DFT results

TiMoNi (space group I4mm, tetragonal); PBEsol; resistivity times mean free path, ρλ (mean over directions): 11.02 10⁻¹⁶ Ω m²; resistivity times mean free path, ρλ (in the basal plane): 9.528 10⁻¹⁶ Ω m²; resistivity times mean free path, ρλ (along c): 16.06 10⁻¹⁶ Ω m²; Poisson's ratio (Hill average): 0.406; longitudinal speed of sound in a polycrystal: 5.631 km/s; transverse speed of sound in a polycrystal: 2.245 km/s
Cu₃Ag (space group P-6m2, hexagonal); PBEsol; resistivity times mean free path, ρλ (mean over directions): 7.238 10⁻¹⁶ Ω m²; resistivity times mean free path, ρλ (in the basal plane): 6.965 10⁻¹⁶ Ω m²; resistivity times mean free path, ρλ (along c): 7.855 10⁻¹⁶ Ω m²; Poisson's ratio (Hill average): 0.356; longitudinal speed of sound in a polycrystal: 4.689 km/s; transverse speed of sound in a polycrystal: 2.215 km/s
NbCuZn₂ (space group P4/mmm, tetragonal); PBEsol; resistivity times mean free path, ρλ (mean over directions): 10.31 10⁻¹⁶ Ω m²; resistivity times mean free path, ρλ (in the basal plane): 8.429 10⁻¹⁶ Ω m²; resistivity times mean free path, ρλ (along c): 18.64 10⁻¹⁶ Ω m²; Poisson's ratio (Hill average): 0.311; longitudinal speed of sound in a polycrystal: 5.238 km/s; transverse speed of sound in a polycrystal: 2.744 km/s
ScHfP2 (space group P4/mmm); BEEF-vdW; resistivity times mean free path, ρλ (mean over directions): 13.49 10⁻¹⁶ Ω m²; resistivity times mean free path, ρλ (in the basal plane): 13.80 10⁻¹⁶ Ω m²; resistivity times mean free path, ρλ (along c): 12.91 10⁻¹⁶ Ω m²; Poisson's ratio (Hill average): 0.237; longitudinal speed of sound in a polycrystal: 5.906 km/s; transverse speed of sound in a polycrystal: 3.467 km/s
ZrTaNb (space group P3m1, trigonal); PBEsol; resistivity times mean free path, ρλ (mean over directions): 7.848 10⁻¹⁶ Ω m²; resistivity times mean free path, ρλ (in the basal plane): 8.993 10⁻¹⁶ Ω m²; resistivity times mean free path, ρλ (along c): 6.255 10⁻¹⁶ Ω m²; Poisson's ratio (Hill average): 0.388; longitudinal speed of sound in a polycrystal: 4.326 km/s; transverse speed of sound in a polycrystal: 1.854 km/s
WPt₂Ni (space group I4/mmm, tetragonal), fixed TaPt₂Ni cell; r2SCAN; resistivity times mean free path, ρλ (mean over directions): 12.09 10⁻¹⁶ Ω m²; resistivity times mean free path, ρλ (in the basal plane): 10.25 10⁻¹⁶ Ω m²; resistivity times mean free path, ρλ (along c): 18.85 10⁻¹⁶ Ω m²
EuGe2-type barium disilicide, (11-20)-plane biaxial strain: -2.25%, cell clamped out of plane; LDA (remark: doubtful); resistivity times mean free path, ρλ (mean over directions): 21.66 10⁻¹⁶ Ω m²
ZrCoSi₂ (space group R-3m, rhombohedral); PBEsol; resistivity times mean free path, ρλ (mean over directions): 10.92 10⁻¹⁶ Ω m²; resistivity times mean free path, ρλ (in the basal plane): 9.226 10⁻¹⁶ Ω m²; resistivity times mean free path, ρλ (along c): 17.26 10⁻¹⁶ Ω m²; Poisson's ratio (Hill average): 0.262; longitudinal speed of sound in a polycrystal: 7.141 km/s; transverse speed of sound in a polycrystal: 4.054 km/s
MgTaNi₂ (space group P4/mmm, tetragonal); PBEsol; resistivity times mean free path, ρλ (mean over directions): 12.37 10⁻¹⁶ Ω m²; resistivity times mean free path, ρλ (in the basal plane): 11.54 10⁻¹⁶ Ω m²; resistivity times mean free path, ρλ (along c): 14.45 10⁻¹⁶ Ω m²; Poisson's ratio (Hill average): 0.299; longitudinal speed of sound in a polycrystal: 4.526 km/s; transverse speed of sound in a polycrystal: 2.423 km/s
ZrAuCu (space group I4mm); PBEsol; resistivity times mean free path, ρλ (mean over directions): 29.75 10⁻¹⁶ Ω m²; resistivity times mean free path, ρλ (in the basal plane): 24.00 10⁻¹⁶ Ω m²; resistivity times mean free path, ρλ (along c): 57.10 10⁻¹⁶ Ω m²; Poisson's ratio (Hill average): 0.387
SrZrAg₂ (space group P4/mmm, tetragonal); PBEsol; resistivity times mean free path, ρλ (mean over directions): 12.88 10⁻¹⁶ Ω m²; resistivity times mean free path, ρλ (in the basal plane): 9.706 10⁻¹⁶ Ω m²; resistivity times mean free path, ρλ (along c): 37.16 10⁻¹⁶ Ω m²; Poisson's ratio (Hill average): 0.358
CaHfNi₂ (space group P4/mmm, tetragonal); PBEsol; resistivity times mean free path, ρλ (mean over directions): 11.84 10⁻¹⁶ Ω m²; resistivity times mean free path, ρλ (in the basal plane): 10.88 10⁻¹⁶ Ω m²; resistivity times mean free path, ρλ (along c): 14.39 10⁻¹⁶ Ω m²; Poisson's ratio (Hill average): 0.292; longitudinal speed of sound in a polycrystal: 4.213 km/s; transverse speed of sound in a polycrystal: 2.284 km/s
SrAg₂Au (space group R3m, rhombohedral); PBEsol; resistivity times mean free path, ρλ (mean over directions): 16.21 10⁻¹⁶ Ω m²; resistivity times mean free path, ρλ (in the basal plane): 13.56 10⁻¹⁶ Ω m²; resistivity times mean free path, ρλ (along c): 26.68 10⁻¹⁶ Ω m²; Poisson's ratio (Hill average): 0.316; longitudinal speed of sound in a polycrystal: 3.020 km/s; transverse speed of sound in a polycrystal: 1.566 km/s
CaMgLi (space group I4mm, tetragonal); PBEsol; resistivity times mean free path, ρλ (mean over directions): 13.52 10⁻¹⁶ Ω m²; resistivity times mean free path, ρλ (in the basal plane): 13.53 10⁻¹⁶ Ω m²; resistivity times mean free path, ρλ (along c): 13.48 10⁻¹⁶ Ω m²; Poisson's ratio (Hill average): 0.253; longitudinal speed of sound in a polycrystal: 5.188 km/s; transverse speed of sound in a polycrystal: 2.985 km/s
Hf₂MoPd (space group P4/mmm, tetragonal); PBEsol; resistivity times mean free path, ρλ (mean over directions): 11.62 10⁻¹⁶ Ω m²; resistivity times mean free path, ρλ (in the basal plane): 10.13 10⁻¹⁶ Ω m²; resistivity times mean free path, ρλ (along c): 16.46 10⁻¹⁶ Ω m²; Poisson's ratio (Hill average): 0.331; longitudinal speed of sound in a polycrystal: 4.413 km/s; transverse speed of sound in a polycrystal: 2.221 km/s
SnNiSb (space group F-43m); PBEsol; resistivity times mean free path, ρλ (mean over directions): 9.209 10⁻¹⁶ Ω m²
WRuNi₂ (space group I4/mmm, tetragonal); PBEsol; resistivity times mean free path, ρλ (mean over directions): 9.216 10⁻¹⁶ Ω m²; resistivity times mean free path, ρλ (in the basal plane): 9.385 10⁻¹⁶ Ω m²; resistivity times mean free path, ρλ (along c): 8.896 10⁻¹⁶ Ω m²; Poisson's ratio (Hill average): 0.313; longitudinal speed of sound in a polycrystal: 5.822 km/s; transverse speed of sound in a polycrystal: 3.036 km/s
ZrInAl₂ (space group I-4m2, tetragonal); PBEsol; resistivity times mean free path, ρλ (mean over directions): 16.80 10⁻¹⁶ Ω m²; resistivity times mean free path, ρλ (in the basal plane): 16.39 10⁻¹⁶ Ω m²; resistivity times mean free path, ρλ (along c): 17.69 10⁻¹⁶ Ω m²; Poisson's ratio (Hill average): 0.201; longitudinal speed of sound in a polycrystal: 5.917 km/s; transverse speed of sound in a polycrystal: 3.620 km/s
TaIrRhZn (space group I-4m2); PBEsol; resistivity times mean free path, ρλ (mean over directions): 12.78 10⁻¹⁶ Ω m²; resistivity times mean free path, ρλ (in the basal plane): 36.93 10⁻¹⁶ Ω m²; resistivity times mean free path, ρλ (along c): 5.536 10⁻¹⁶ Ω m²; Poisson's ratio (Hill average): 0.331; longitudinal speed of sound in a polycrystal: 5.022 km/s; transverse speed of sound in a polycrystal: 2.525 km/s
SrPtCu (space group P-6m2, hexagonal); PBEsol; resistivity times mean free path, ρλ (mean over directions): 16.29 10⁻¹⁶ Ω m²; resistivity times mean free path, ρλ (in the basal plane): 12.72 10⁻¹⁶ Ω m²; resistivity times mean free path, ρλ (along c): 37.09 10⁻¹⁶ Ω m²; Poisson's ratio (Hill average): 0.320; longitudinal speed of sound in a polycrystal: 3.604 km/s; transverse speed of sound in a polycrystal: 1.852 km/s
CaHfPt₂ (space group P4/mmm, tetragonal); PBEsol; resistivity times mean free path, ρλ (mean over directions): 11.63 10⁻¹⁶ Ω m²; resistivity times mean free path, ρλ (in the basal plane): 11.24 10⁻¹⁶ Ω m²; resistivity times mean free path, ρλ (along c): 12.51 10⁻¹⁶ Ω m²; Poisson's ratio (Hill average): 0.327; longitudinal speed of sound in a polycrystal: 3.571 km/s; transverse speed of sound in a polycrystal: 1.809 km/s
ZrAgAl (space group P-6m2, hexagonal); PBEsol; resistivity times mean free path, ρλ (mean over directions): 14.26 10⁻¹⁶ Ω m²; resistivity times mean free path, ρλ (in the basal plane): 19.53 10⁻¹⁶ Ω m²; resistivity times mean free path, ρλ (along c): 9.265 10⁻¹⁶ Ω m²; Poisson's ratio (Hill average): 0.280; longitudinal speed of sound in a polycrystal: 5.386 km/s; transverse speed of sound in a polycrystal: 2.978 km/s
Rh2PdGa (space group I4/mmm); PBEsol; resistivity times mean free path, ρλ (mean over directions): 8.700 10⁻¹⁶ Ω m²; resistivity times mean free path, ρλ (in the basal plane): 7.537 10⁻¹⁶ Ω m²; resistivity times mean free path, ρλ (along c): 12.59 10⁻¹⁶ Ω m²; Poisson's ratio (Hill average): 0.357; longitudinal speed of sound in a polycrystal: 5.298 km/s; transverse speed of sound in a polycrystal: 2.498 km/s
Ir₂RhZn (space group I-4m2, tetragonal); PBEsol; resistivity times mean free path, ρλ (mean over directions): 10.54 10⁻¹⁶ Ω m²; resistivity times mean free path, ρλ (in the basal plane): 9.632 10⁻¹⁶ Ω m²; resistivity times mean free path, ρλ (along c): 12.98 10⁻¹⁶ Ω m²; Poisson's ratio (Hill average): 0.306; longitudinal speed of sound in a polycrystal: 5.229 km/s; transverse speed of sound in a polycrystal: 2.766 km/s